Calculated properties

Rb2MgH4 (Pnma), electrons
functional: r2SCAN + spin-orbit coupling
Seebeck coefficient at 600 K (doping 1e+18 per cm³): -649 μV/K
Seebeck coefficient at 600 K (doping 1e+19 per cm³): -450 μV/K
Seebeck coefficient at 600 K (doping 1e+20 per cm³): -253 μV/K
Seebeck coefficient at 600 K (doping 1e+21 per cm³): -74 μV/K

Hf<sub>2</sub>SrBaO<sub>6</sub> (I-42m, no. 121), free carriers (electrons)
functional: r2SCAN + spin-orbit coupling
Seebeck coefficient at 600 K (doping 1e+18 per cm³): -600 μV/K
Seebeck coefficient at 600 K (doping 1e+19 per cm³): -403 μV/K
Seebeck coefficient at 600 K (doping 1e+20 per cm³): -219 μV/K
Seebeck coefficient at 600 K (doping 1e+21 per cm³): -88 μV/K

Ga<sub>2</sub>Se<sub>2</sub>S (Cc, no. 9), free carriers (electrons)
functional: HSE06 + spin-orbit coupling
Seebeck coefficient at 600 K (doping 1e+18 per cm³): -393 μV/K
Seebeck coefficient at 600 K (doping 1e+19 per cm³): -204 μV/K
Seebeck coefficient at 600 K (doping 1e+20 per cm³): -71 μV/K

Hg<sub>3</sub>TeSe<sub>2</sub> (Cc, no. 9), free carriers (electrons)
functional: HSE06 + spin-orbit coupling
Seebeck coefficient at 600 K (doping 1e+18 per cm³): -68 μV/K
Seebeck coefficient at 600 K (doping 1e+19 per cm³): -83 μV/K

Al<sub>2</sub>Zn<sub>3</sub>Te<sub>6</sub> (R3, no. 146), free carriers (electrons)
functional: HSE06 + spin-orbit coupling
Seebeck coefficient at 600 K (doping 1e+18 per cm³): -710 μV/K
Seebeck coefficient at 600 K (doping 1e+19 per cm³): -512 μV/K
Seebeck coefficient at 600 K (doping 1e+20 per cm³): -314 μV/K
Seebeck coefficient at 600 K (doping 1e+21 per cm³): -122 μV/K

stannite-type CZTSe, hole transport
functional: r2SCAN + spin-orbit coupling
remark: The undoped crystal's own electrons and holes change the coefficient by 10 μV/K or more up to 10¹⁹ per cm³ at 300 K, up to 10²⁰ at 600 K and up to 10²⁰ at 900 K, and the second set's often at heavier doping and lower temperature too. Those values, of which some even have their sign reversed, hang on the gap, and on giving electrons and holes the same relaxation time. r2SCAN usually makes a gap too narrow. HSE06 gives these bands a gap of 0.57 eV
Seebeck coefficient at 600 K (doping 1e+18 per cm³): -62 μV/K
Seebeck coefficient at 600 K (doping 1e+19 per cm³): 8 μV/K
Seebeck coefficient at 600 K (doping 1e+20 per cm³): 224 μV/K
Seebeck coefficient at 600 K (doping 1e+21 per cm³): 113 μV/K

ZnC<sub>2</sub>O<sub>4</sub>N<sub>4</sub>H<sub>6</sub> (zinc hydrazinecarboxylate) (Pc, no. 7), free carriers (electrons)
functional: r2SCAN + spin-orbit coupling
Seebeck coefficient at 600 K (doping 1e+18 per cm³): -683 μV/K
Seebeck coefficient at 600 K (doping 1e+19 per cm³): -485 μV/K
Seebeck coefficient at 600 K (doping 1e+20 per cm³): -289 μV/K
Seebeck coefficient at 600 K (doping 1e+21 per cm³): -113 μV/K

AgCsCl<sub>3</sub> (I4/mmm, no. 139), free carriers (electrons)
functional: HSE06 + spin-orbit coupling
Seebeck coefficient at 600 K (doping 1e+18 per cm³): -10 μV/K
Seebeck coefficient at 600 K (doping 1e+19 per cm³): -10 μV/K
Seebeck coefficient at 600 K (doping 1e+20 per cm³): -11 μV/K
Seebeck coefficient at 600 K (doping 1e+21 per cm³): -13 μV/K

NaCl-type praseodymium phosphide, free carriers (electrons)
functional: r2SCAN + spin-orbit coupling
remark: The undoped crystal's own electrons and holes change the coefficient by 10 μV/K or more up to 10²⁰ per cm³ at 300 K, up to 10²⁰ at 600 K and up to 10²⁰ at 900 K, and the second set's often at heavier doping and lower temperature too. Those values hang on the overlap, and on giving electrons and holes the same relaxation time. r2SCAN can close a real gap. In the DFT code and without spin-orbit coupling, HSE06 gives these bands no gap
Seebeck coefficient at 600 K (doping 1e+18 per cm³): -8 μV/K
Seebeck coefficient at 600 K (doping 1e+19 per cm³): -9 μV/K
Seebeck coefficient at 600 K (doping 1e+20 per cm³): -15 μV/K
Seebeck coefficient at 600 K (doping 1e+21 per cm³): -35 μV/K

PrRh3C (Pm-3m), hole carriers
functional: r2SCAN + spin-orbit coupling
remark: The undoped crystal's own electrons and holes change the coefficient by 10 μV/K or more up to 10²¹ per cm³ at 300 K, up to 10²¹ at 600 K and up to 10²¹ at 900 K, and the second set's often at heavier doping and lower temperature too. Those values, of which some even have their sign reversed, hang on the overlap, and on giving electrons and holes the same relaxation time. r2SCAN can close a real gap. In the DFT code and without spin-orbit coupling, HSE06 gives these bands no gap
Seebeck coefficient at 600 K (doping 1e+18 per cm³): -11 μV/K
Seebeck coefficient at 600 K (doping 1e+19 per cm³): -11 μV/K
Seebeck coefficient at 600 K (doping 1e+20 per cm³): -11 μV/K
Seebeck coefficient at 600 K (doping 1e+21 per cm³): -5 μV/K

HgMgTe<sub>2</sub> (Pmn2<sub>1</sub>, no. 31), free carriers (electrons)
functional: HSE06 + spin-orbit coupling
Seebeck coefficient at 600 K (doping 1e+18 per cm³): -310 μV/K
Seebeck coefficient at 600 K (doping 1e+19 per cm³): -137 μV/K
Seebeck coefficient at 600 K (doping 1e+20 per cm³): -45 μV/K

tetragonal WO3 (P4/ncc), holes
functional: HSE06 + spin-orbit coupling
Seebeck coefficient at 600 K (doping 1e+18 per cm³): 861 μV/K
Seebeck coefficient at 600 K (doping 1e+19 per cm³): 662 μV/K
Seebeck coefficient at 600 K (doping 1e+20 per cm³): 464 μV/K
Seebeck coefficient at 600 K (doping 1e+21 per cm³): 267 μV/K

Na<sub>2</sub>GeTeO<sub>6</sub> (P-31c, no. 163), hole transport
functional: HSE06 + spin-orbit coupling
remark: The holes are so heavy that they may hop rather than move in bands, which the calculation assumes
Seebeck coefficient at 600 K (doping 1e+18 per cm³): 930 μV/K
Seebeck coefficient at 600 K (doping 1e+19 per cm³): 732 μV/K
Seebeck coefficient at 600 K (doping 1e+20 per cm³): 533 μV/K
Seebeck coefficient at 600 K (doping 1e+21 per cm³): 334 μV/K

hexagonal samarium trihydride (P-3c1, no. 165), free carriers (electrons)
functional: DFT-HSE06
Seebeck coefficient at 600 K (doping 1e+18 per cm³): -381 μV/K
Seebeck coefficient at 600 K (doping 1e+19 per cm³): -279 μV/K
Seebeck coefficient at 600 K (doping 1e+20 per cm³): -110 μV/K

α-mercurous molybdate, free carriers (electrons)
functional: r2SCAN + spin-orbit coupling
Seebeck coefficient at 600 K (doping 1e+18 per cm³): -673 μV/K
Seebeck coefficient at 600 K (doping 1e+19 per cm³): -475 μV/K
Seebeck coefficient at 600 K (doping 1e+20 per cm³): -280 μV/K
Seebeck coefficient at 600 K (doping 1e+21 per cm³): -113 μV/K

AlCd<sub>2</sub>AgO<sub>4</sub> (I-42m, no. 121), free carriers (electrons)
functional: HSE06 + spin-orbit coupling
Seebeck coefficient at 600 K (doping 1e+18 per cm³): -421 μV/K
Seebeck coefficient at 600 K (doping 1e+19 per cm³): -230 μV/K
Seebeck coefficient at 600 K (doping 1e+20 per cm³): -80 μV/K

thortveitite-type calcium pyroarsenate, hole transport
functional: r2SCAN + spin-orbit coupling
Seebeck coefficient at 600 K (doping 1e+18 per cm³): 804 μV/K
Seebeck coefficient at 600 K (doping 1e+19 per cm³): 606 μV/K
Seebeck coefficient at 600 K (doping 1e+20 per cm³): 408 μV/K
Seebeck coefficient at 600 K (doping 1e+21 per cm³): 214 μV/K

Ti<sub>3</sub>Y<sub>4</sub>O<sub>12</sub> (P-1, no. 2), hole transport
functional: HSE06 + spin-orbit coupling
Seebeck coefficient at 600 K (doping 1e+18 per cm³): 729 μV/K
Seebeck coefficient at 600 K (doping 1e+19 per cm³): 530 μV/K
Seebeck coefficient at 600 K (doping 1e+20 per cm³): 332 μV/K
Seebeck coefficient at 600 K (doping 1e+21 per cm³): 137 μV/K

SnHgAg<sub>2</sub>Se<sub>3</sub>S (Cm, no. 8), free carriers (electrons)
functional: r2SCAN + spin-orbit coupling
remark: The undoped crystal's own electrons and holes change the coefficient by 10 μV/K or more up to 10¹⁸ per cm³ at 600 K and up to 10¹⁹ at 900 K, and the second set's often at heavier doping and lower temperature too. Those values hang on the gap, and on giving electrons and holes the same relaxation time. r2SCAN usually makes a gap too narrow. HSE06 gives these bands a gap of 0.57 eV
Seebeck coefficient at 600 K (doping 1e+18 per cm³): -104 μV/K
Seebeck coefficient at 600 K (doping 1e+19 per cm³): -108 μV/K
Seebeck coefficient at 600 K (doping 1e+20 per cm³): -50 μV/K

AgCuS (Cmcm), electrons
functional: r2SCAN + spin-orbit coupling
remark: The undoped crystal's own electrons and holes change the coefficient by 10 μV/K or more up to 10¹⁹ per cm³ at 600 K and up to 10¹⁹ at 900 K, and the second set's often at heavier doping and lower temperature too. Those values hang on the gap, and on giving electrons and holes the same relaxation time. r2SCAN usually makes a gap too narrow. HSE06 gives these bands a gap of 1.03 eV
Seebeck coefficient at 600 K (doping 1e+18 per cm³): -215 μV/K
Seebeck coefficient at 600 K (doping 1e+19 per cm³): -438 μV/K
Seebeck coefficient at 600 K (doping 1e+20 per cm³): -273 μV/K
Seebeck coefficient at 600 K (doping 1e+21 per cm³): -102 μV/K

Ag<sub>3</sub>LaSe<sub>3</sub> (R-3, no. 148), hole transport
functional: HSE06 + spin-orbit coupling
Seebeck coefficient at 600 K (doping 1e+18 per cm³): 572 μV/K
Seebeck coefficient at 600 K (doping 1e+19 per cm³): 379 μV/K
Seebeck coefficient at 600 K (doping 1e+20 per cm³): 222 μV/K
Seebeck coefficient at 600 K (doping 1e+21 per cm³): 102 μV/K

Mg2GaSbN4 (Pmn21), holes
functional: r2SCAN + spin-orbit coupling
Seebeck coefficient at 600 K (doping 1e+18 per cm³): 762 μV/K
Seebeck coefficient at 600 K (doping 1e+19 per cm³): 563 μV/K
Seebeck coefficient at 600 K (doping 1e+20 per cm³): 367 μV/K
Seebeck coefficient at 600 K (doping 1e+21 per cm³): 184 μV/K

MgCrO<sub>4</sub> (magnesium chromate) (Cmcm, no. 63), free carriers (electrons)
functional: r2SCAN + spin-orbit coupling
Seebeck coefficient at 600 K (doping 1e+18 per cm³): -771 μV/K
Seebeck coefficient at 600 K (doping 1e+19 per cm³): -573 μV/K
Seebeck coefficient at 600 K (doping 1e+20 per cm³): -376 μV/K
Seebeck coefficient at 600 K (doping 1e+21 per cm³): -194 μV/K

Bi<sub>2</sub>Si<sub>2</sub>O<sub>7</sub> (C2/m, no. 12), hole transport
functional: r2SCAN + spin-orbit coupling
Seebeck coefficient at 600 K (doping 1e+18 per cm³): 653 μV/K
Seebeck coefficient at 600 K (doping 1e+19 per cm³): 455 μV/K
Seebeck coefficient at 600 K (doping 1e+20 per cm³): 261 μV/K
Seebeck coefficient at 600 K (doping 1e+21 per cm³): 94 μV/K

rock-salt cesium hydride, hole transport
functional: r2SCAN + spin-orbit coupling
Seebeck coefficient at 600 K (doping 1e+18 per cm³): 670 μV/K
Seebeck coefficient at 600 K (doping 1e+19 per cm³): 472 μV/K
Seebeck coefficient at 600 K (doping 1e+20 per cm³): 278 μV/K
Seebeck coefficient at 600 K (doping 1e+21 per cm³): 114 μV/K

SrZnO2 (P3121), electrons
functional: HSE06 + spin-orbit coupling
Seebeck coefficient at 600 K (doping 1e+18 per cm³): -458 μV/K
Seebeck coefficient at 600 K (doping 1e+19 per cm³): -264 μV/K
Seebeck coefficient at 600 K (doping 1e+20 per cm³): -100 μV/K

Cu<sub>2</sub>B<sub>2</sub>SeS<sub>3</sub> (C2, no. 5), hole transport
functional: r2SCAN + spin-orbit coupling
Seebeck coefficient at 600 K (doping 1e+18 per cm³): 648 μV/K
Seebeck coefficient at 600 K (doping 1e+19 per cm³): 451 μV/K
Seebeck coefficient at 600 K (doping 1e+20 per cm³): 269 μV/K
Seebeck coefficient at 600 K (doping 1e+21 per cm³): 137 μV/K

MgHgCd2S4 (I-42m), electrons
functional: r2SCAN + spin-orbit coupling
Seebeck coefficient at 600 K (doping 1e+18 per cm³): -373 μV/K
Seebeck coefficient at 600 K (doping 1e+19 per cm³): -187 μV/K
Seebeck coefficient at 600 K (doping 1e+20 per cm³): -61 μV/K

WInLaO<sub>6</sub> (P-31c, no. 163), hole transport
functional: HSE06 + spin-orbit coupling
remark: The holes are so heavy that they may hop rather than move in bands, which the calculation assumes
Seebeck coefficient at 600 K (doping 1e+18 per cm³): 842 μV/K
Seebeck coefficient at 600 K (doping 1e+19 per cm³): 644 μV/K
Seebeck coefficient at 600 K (doping 1e+20 per cm³): 446 μV/K
Seebeck coefficient at 600 K (doping 1e+21 per cm³): 251 μV/K

Sc3InS6 (R3), holes
functional: r2SCAN + spin-orbit coupling
Seebeck coefficient at 600 K (doping 1e+18 per cm³): 657 μV/K
Seebeck coefficient at 600 K (doping 1e+19 per cm³): 461 μV/K
Seebeck coefficient at 600 K (doping 1e+20 per cm³): 277 μV/K
Seebeck coefficient at 600 K (doping 1e+21 per cm³): 136 μV/K

Cu<sub>3</sub>POSe<sub>3</sub> (Cm, no. 8), hole transport
functional: HSE06 + spin-orbit coupling
Seebeck coefficient at 600 K (doping 1e+18 per cm³): 536 μV/K
Seebeck coefficient at 600 K (doping 1e+19 per cm³): 340 μV/K
Seebeck coefficient at 600 K (doping 1e+20 per cm³): 162 μV/K
Seebeck coefficient at 600 K (doping 1e+21 per cm³): 61 μV/K

TaGaSr<sub>4</sub>O<sub>8</sub> (Cmmm, no. 65), free carriers (electrons)
functional: r2SCAN + spin-orbit coupling
Seebeck coefficient at 600 K (doping 1e+18 per cm³): -662 μV/K
Seebeck coefficient at 600 K (doping 1e+19 per cm³): -464 μV/K
Seebeck coefficient at 600 K (doping 1e+20 per cm³): -273 μV/K
Seebeck coefficient at 600 K (doping 1e+21 per cm³): -122 μV/K